Calculated properties

Sn4Ge7Si (P3m1) (-3% biaxial strain in the (0001) plane) was studied in BLYP (remark: doubtful), where its E(ε) − E(0) equals 16.44 meV atom⁻¹.

Within r²SCAN, HfIr₂Pt intermetallic (Cmmm) is found to have a V/N of 15.5 A^3/atom.

MgAgInSe3 (Cm) was studied in MACE-MPA-0 (machine-learned potential), where its isotropic shear modulus μ (Hill approximation) equals 13.06 GPa, its VRH-averaged elastic modulus E equals 35.48 GPa, its Poisson's ratio (Voigt–Reuss–Hill average) equals 0.358, its polycrystalline P-wave velocity equals 3.539 km s⁻¹, its S-wave velocity of the polycrystalline material equals 1.665 km s⁻¹ and its Debye temperature from elastic constants equals 182.8 K.

Cd4SSe2Te (R3m) was studied in optB88-vdW (remark: doubtful: it includes the strain energy of another functional's geometry), where its formation enthalpy equals -0.47 eV per atom.

Measurements on CaI2 (P-3m1) find a band gap of 6.0 eV. CaI₂ (calcium iodide) (R3̄m) was studied in M05, where its calculated energy gap equals 5.62 eV.

NaSe₂F₂ (C2/m) was studied in WC, where its formation enthalpy equals -1.30 eV per atom.

Within vdW-DF-cx, CsOsF₆ (cesium osmium fluoride) (R3̄) (remark: doubtful) is found to have an electron effective mass m* of 6.33 mₑ.

Sr₅MgSeS₅ (Cm) was studied in PBEsol+D3(BJ) (remark: doubtful: it includes the strain energy of another functional's geometry), where its formation enthalpy equals -2.13 eV per atom.

K₂HgSiSe₄ (I4̄2m) (-2.4% [001] uniaxial strain) was studied in r²SCAN, where its ε(0) equals 10.3.

Within rev-vdW-DF2, Pb₃SeTe₂ (Immm) (at the lattice parameters of Ba₃SeTe₂) (remark: without LO-TO splitting) is found to have a highest Γ-point phonon frequency of 78 cm⁻¹.

Within r2SCAN+D3(BJ), TiReSn2S8 (C2/m) (on the lattice of ZrReSn2S8) is found to have an electronic density of states near the Fermi level (within about 0.4 eV) of 0.467 states/eV per atom.

V2Co (Fmmm) was studied in r²SCAN (remark: without LO-TO splitting), where its highest Γ-point phonon frequency equals 283 cm⁻¹.